DFT (PBE) run on Ge1 O2 Sn1, nanosheet, uniaxial Δa/a0 = +2.4%, with a the shortest lattice vector (remark: doubtful) finished: shortest distance from Ge to its first shell of neighbours = 1.938 Å
DFT (PBE) run on MnZn4Se5 (space group R3m) finished: largest spin moment on one atom = 4.155 μB, hole mass (harmonic mean over directions) = 0.328 m_e
DFT (PBEsol) run on InGaAlAs3 (space group P3m1), +5.4% shear strain between [0001] and [11-20] (remark: doubtful: the gap is so narrow that the bands may be crossed or inverted) finished: computed smallest direct gap = 0.075 eV
DFT (PBE) run on indium antimonide finished: lattice constant a = 6.640 Å, density = 5.367 g/cm³, mean distance to the nearest neighbour = 2.875 Å, shortest distance from In to its first shell of neighbours = 2.875 Å, longest distance from In to its first shell of neighbours = 2.875 Å [measured: a = 6.479 Å (cubic), density 5.8 g/cm³ (zincblende, 300 K)]
DFT (PBEsol) run on Ir1 Li1 O6 Sr3 (space group R-3c, rhombohedral), +1% (0001) biaxial strain finished: volume = 14 Å³ per atom
PBE+U run on DyCo3B4O12 (space group R32) finished: lattice constant a = 9.345 Å, lattice constant c = 7.318 Å
DFT (PBEsol) run on Hf1 N2 Zr1 (space group P4/mmm, tetragonal), constrained to the ZrTiN2 lattice finished: elastic Debye temperature = 632.1 K
DFT (PBEsol) run on Hf1 S2 Se2 Ta1, nanosheet finished: density of states within about 0.2 eV of the Fermi level = 0.332 states/eV per atom
DFT (PBE) run on O6 Ru1 Sr2 Ti1 (space group P4/mmm, tetragonal) (remark: doubtful) finished: spin polarisation near the Fermi level = 20.78 %, largest spin moment on one atom = 0.345 μB
PBE+D3(BJ) run on InGaSe2 (space group R3m) finished: mean electron effective mass = 0.07 electron masses
PBE+D3(BJ) run on rhombohedral molybdenum disulfide, -1.5% (0001) biaxial strain finished: lattice constant a = 3.105 Å, lattice constant c = 18.11 Å, density = 5.276 g/cm³, mean distance to the nearest neighbour = 2.389 Å, shortest distance from Mo to its first shell of neighbours = 2.389 Å, longest distance from Mo to its first shell of neighbours = 2.390 Å [measured: unstrained MoS2 (3R, R3m): density 5.0098 g/cm³ (single crystal); unstrained MoS2 (rhombohedral, R3m): a = 3.16, c = 18.45 Å]
r2SCAN meta-GGA run on YRu2P2 (space group I4/mmm), +1% uniaxial strain along [001] finished: computed band gap = 0.0 eV
DFT (PBEsol) run on Pt1 Sn4 (space group Ccce, orthorhombic), -3% uniaxial strain parallel to [001] finished: density of states within about 0.2 eV of the Fermi level = 0.365 states/eV per atom
optB88-vdW run on Ca2SeTe (space group P-6m2) finished: volume = 29 Å³ per atom
AM05 run on Ni1 Pd1 (space group P-6m2, hexagonal), -1.5% (10-10) biaxial strain finished: density of states within about 0.2 eV of the Fermi level = 1.883 states/eV per atom, mean Fermi velocity = 2.054 10⁵ m/s, spin polarisation near the Fermi level = -81.59 %, largest spin moment on one atom = 0.808 μB, energy relative to the unstrained cell = 5.329 meV/atom, mean in-plane stress, positive in tension = -4.624 GPa
DFT (PBE) run on cubic strontium zirconate finished: density = 5.186 g/cm³, mean distance to the nearest neighbour = 2.259 Å, lattice constant a = 4.172 Å, mean distance from the Zr site to its 6 nearest neighbours = 2.086 Å [measured: density 5.48 g/cm³ (cubic, theoretical density), a = 4.154 Å (cubic perovskite)]